First-principles data

| Compound | Symmetry | Case | Theory | Remark | Result |
|---|---|---|---|---|---|
| baddeleyite (ZrO2) | - | Cl_{O}–Ta_{Zr} center, charge 0, spin 1, on the O site with 3 Zr at a mean 2.09 Å, about C1 symmetry, nucleus: Zr with 6 O at 2.03 to 2.26 Å and 1 Cl at 2.61 Å, 3.63 Å from the atom with the most spin | PBEsol on HSE06 geometries | not checked against measurements; the sign means little, as η is near 1 | C_Q(⁹¹Zr) -35.7 MHz |
| amorphous multicomponent oxide with In, Ga and Zn cations in a mole ratio of 1:4:1 | - | O atom (neighbours Ga at 1.86 Å (which has 4 O), Ga at 1.87 Å (4 O), In at 2.10 Å (4 O); 2.46 Å from the defect) at interstitial H (charge -1; as H on metal; nearest metals Ga at 1.8 Å, In at 1.9 Å, Ga at 2.8 Å, Ga at 3.0 Å and Zn at 3.2 Å) | LAK on r2SCAN geometries | such values missed their lab check; a learned potential made the glass; usually not the lowest form at this charge | ¹⁷O QCC (C_Q) 2.88 MHz; quadrupolar asymmetry parameter η_Q 0.42 |
| single Co adatom on a coherently strained Ni bilayer on a substrate of Cu(100) | - | - | transition-state theory on RPBE with PBEsol's prefactor | not checked against measurements; the added element's arrangement is assumed; the prefactor is assumed, and may be tenfold off | rate per path of the adatom exchange mechanism with a surface-layer atom at 25 °C 180 s⁻¹; rate per path of the adatom exchange mechanism with a surface-layer atom at 100 °C 21000 s⁻¹; rate per path of the adatom exchange mechanism with a surface-layer atom at 250 °C 4.9e+06 s⁻¹; rate per path of the adatom exchange mechanism with a surface-layer atom at 400 °C 9.9e+07 s⁻¹ |
| H-saturated 4H-SiC(000-1) (one H on each topmost C) after 12.2 H/nm² of adsorption | - | 0.98 nm² cell | r2SCAN+rVV10 | a rebuilt layer, which a real surface needn't reach; on the hexagonally stacked one of this polytype's two terraces | Q_Bader (mean) of added H bound to 1 C -0.01 e; mean H-C bond length for added hydrogen bonded to 1 C 1.084 Å |
| reaction intermediate for oxidation of the Ga-P bond in GaCl2(H2O)-PH2 (GaP cluster) by aqueous Br2 | - | 3 further explicit waters, etchant at 1 mol/L, multistep oxidation; at this point: with the bond whole and no new group other than water on the metal after the oxidant has split | ωB97M-V/SMD//B3LYP-D4 | - | Wiberg bond index of the Ga–P bond to the leaving group 0.50 |
| clean (111) surface of platinum | - | N atom (bonded to 2 C and Hf, and to Pt of the surface; one of 2 alike) of intact adsorbed Hf(NMe2)4, coverage 0.94 per nm² | RPBE ΔSCF on r2SCAN+rVV10 geometries | not checked against measurements | N 1s CLS (reference: N bonded to 2 C and Hf in gaseous Hf(NMe2)4, adsorbate-free surface WF added) 0.63 eV |
| PtAl2 intermetallic | Fm-3m | fluorite-type structure, under a constant hydrostatic pressure of 4 GPa, in tension along [111], other stresses relaxed, stress and strain counted from the hydrostatic state | RPBE | past the first instability in r2SCAN | true tensile stress σ at ε = 30% 18.1 GPa; true tensile stress σ at ε = 32.5% 18.5 GPa; true tensile stress σ at ε = 35% 18.1 GPa |
| gaseous SiH2(NsBu2) | - | name: (di-sec-butylamido)dihydridosilicon | binary-encounter-Bethe (BEB) theory on G0W0 levels//ωB97X-D3(BJ) | not checked against measurements | total ionisation cross section σ_ion for 50 eV electrons 28.8 Å²; total ionisation cross section σ_ion for 70 eV electrons 30.2 Å²; total ionisation cross section σ_ion for 100 eV electrons 29.0 Å²; total ionisation cross section σ_ion for 200 eV electrons 22.6 Å²; total ionisation cross section σ_ion for 500 eV electrons 13.1 Å²; total ionisation cross section σ_ion for 1000 eV electrons 7.86 Å² |
| alpha-Ge | - | vanadium interstitial, at the measured lattice, charge +2, spin 3/2, about Td symmetry | DD-PBE0 on HSE06 geometries | - | net spin magnetization summed over all Ge sites 0.55 electrons; net spin magnetization summed over all V sites 2.45 electrons |
| a single Ta adatom on Al(111) under 3% of biaxial tension | - | - | transition-state theory on PBEsol | not checked against measurements; the prefactor is assumed, and may be tenfold off | rate per path of the adatom exchange mechanism with a surface-layer atom at 25 °C 4.6e+10 s⁻¹; rate per path of the adatom exchange mechanism with a surface-layer atom at 100 °C 1.5e+11 s⁻¹ |
| reaction 2 Co(tmeda)Cl2(g) + 13 AlH3(N(CH3)3)(g) → Co2Al9(s) + 4 AlCl(g) + 13 N(CH3)3(g) + 4 C2H4(g) + 4 HCN(g) + 51/2 H2(g) | - | tmeda: tetramethylethylenediamine | ωB97M-V with measured sublimation enthalpies and rev-vdW-DF2's formation energy of the solid | this method missed its lab check | 298 K reaction enthalpy 11.22 eV |
| Ca/Nb-codoped HfO2 in the antipolar Pbca phase, 6.25 cation% Ca and 12.5 cation% Nb | - | stress-free, one quasi-random Hf26Nb4Ca2O64 cell | HSE06 on r2SCAN+rVV10 geometries | not checked against measurements | calculated energy gap (counting any defect levels) 4.06 eV |
| c-BP | - | La_{B}, charge +1, 1 unpaired electron, La relaxed off the site, no free-carrier scattering, 1e20 defects/cm³, 300 K, relaxation-time approximation | r2SCAN + T-matrix and Boltzmann transport | this method missed its lab check on dopants that give free carriers; leaves out scattering by the defect's spin or reorientation; rough, as its electronic state depends on the k-points; rough, as an atom is too loosely held to be harmonic | frequency up to which the spectral thermal conductivity integrates to 50% of κ_lat 5.8 THz; phonon mean free path (MFP) at which cumulative κ reaches 50% of the total 70 nm |
| amorphous InGaZnO4 (a-InGaZnO4) | - | O atom (bonded to 1 In, 1 Ga and 1 Zn; to 2 In, 1 Ga and 1 Zn without the defect; 3.01 Å from the defect) at an O vacancy holding one H (charge -1; as H on metal; the missing O was bonded to 2 In and 2 Zn; nearest metals Zn at 1.8 Å, Zn at 2.0 Å, In at 2.1 Å, In at 2.6 Å and Zn at 3.8 Å) | r2SCAN | not checked against measurements; a learned potential made the glass; it may ionize in a larger cell; metals trap two of the electrons, and in HSE06 such forms are almost never as stable as charge +1; without the cell's charged background, about 0.2 eV higher per unit of positive charge; with the core hole its sign may differ | O 1s XPS binding energy shift (initial-state approximation) referenced to the mean of all O sites in the defect-free film -0.28 eV; initial-state O 1s core-level binding energy shift relative to the same atom in the defect-free structure -0.29 eV |
| Si–O bond cleavage in SiF3-OSiH3 (a cluster model of SiO2) by H2O2 in aqueous solution with the reagent's O–O bond left intact | - | 3 further explicit waters, etchant at 1 mol/L, associative path | LC-ωPBE-D3(BJ)/SMD//B3LYP-D4 | this method missed its lab check | Gibbs energy of activation at 25 °C taken as the largest increase from the reactants or any preceding minimum 60.9 kJ/mol; log₁₀(k_TST/s⁻¹) per bond (25 °C, [etchant] = 1 M) 2.1 |
| AlSb (F-43m) with Zn on 6.25% of the Al sites (1.1×10²¹ cm⁻³) | - | periodic array of neutral dopants, at the undoped r2SCAN+rVV10 lattice, no spin-orbit coupling | TASK on r2SCAN geometries | the same calculation in HSE06 missed its lab check | calculated change in E_g on adding as many holes to the undoped host in jellium 0.039 eV; hole effective mass from the plasma frequency (undoped host in jellium, same p) 0.437 m_0; unscreened Drude plasma frequency of the pure host with equivalent jellium-compensated hole doping 1.84 eV |